First-principles data

crystal; symmetry; case; functional; remark; result; expt.
Ni2AuSn4; R-3m; (10-11) slab, thickness t = 7.2 Å; SG4; doubtful: it includes the strain energy of another functional's geometry; γ_surf 0.9 J/m^2; -
dizirconium carbide; C2/m; Cl-for-C substitution (Cl(C)), substituted fraction x = 1/12; hybrid DFT (HSE06); -; N(E) within ~0.4 eV of E_F 0.503 states/eV per atom; -
GeSiO4; P-421m; neutral Si vacancy, 24-atom cell, from the pure elements; MACE-MPA-0 (machine-learned potential); -; defect formation enthalpy ΔH_f 13.6 eV; -
Co3Pd; -; (0001) slab, ~8 Å thick, outermost Pd replaced by Cu; DFT (LDA); -; total magnetic moment per atom 1.3 Bohr magnetons per atom; -
La2Cu2O5; Pbam; (010) slab, thickness t = 20.8 Å; r2SCAN+D3(BJ); -; N(E) within ~0.2 eV of E_F 0.295 states/eV per atom; -
La2MnNiO6; P21/c; (010) slab, thickness t = 5.4 Å; r2SCAN+rVV10; -; maximum spin magnetic moment on a single atom 2.643 μ_B; -
NiAu8; I4/mmm; (001) surface, 4.0 Å film; DFT (PBEsol); -; work function φ 5.5 eV; -
Ba4InGa3Bi4; P3m1; -; hybrid DFT (HSE06); -; theoretical VBM–CBM gap 0.5 eV; -
indium monoantimonide; -; Zr-for-In substitution (Zr(In)), substituted fraction x = 1/16; DFT (r2SCAN); -; "theoretical width of the largest electronic gap close to E_F 0.419 eV; theoretical HOMO-LUMO gap 0.000 eV"; undoped InSb (ZnS type, F-43m): band gap = 0.17 eV (298 K)
chalcopyrite GaAlAs2; -; (110) slab, thickness t = 6.0 Å; hybrid DFT (HSE06); -; E_vac − E_CBM 4.7 eV; -
HfCo3Al2; P-3m1; neutral Hf-on-Al antisite (next to 3 Al, 8 Co and 3 Hf), 36-atom cell, from the pure elements; DFT (r2SCAN); -; defect formation enthalpy ΔH_f 0.7 eV; -
Ag2Te3; Immm; -; PET-MAD-S 1.6 (machine-learned potential); -; E_f 0.0 eV atom⁻¹; -
Cu17In2; R-3m; Pb substituting for In, 1 in 4; DFT (r2SCAN); -; N(E) within ~0.4 eV of E_F 0.333 states/eV per atom; -
Hf3NbAl8; Cm; Si-for-Al substitution (Si(Al)) (site 2 of 4), substituted fraction x = 1/24; DFT (r2SCAN); -; N(E) within ~0.4 eV of E_F 0.417 states/eV per atom; -
AgBSe2; P-1; free-standing 2D crystal, 1 monolayer; PBEsol+D3(BJ); -; ionisation energy 5.6 eV; -
NaScIn2Cl6; R3; Te-for-Cl substitution (Te(Cl)) (next to 1 Na and 1 Sc), substituted fraction x = 1/18; DFT (r2SCAN); doubtful: the result may have an error that comes from the set-up or the analysis; ⟨d⟩ from the doped site to its 2 NNs 2.936 Å; -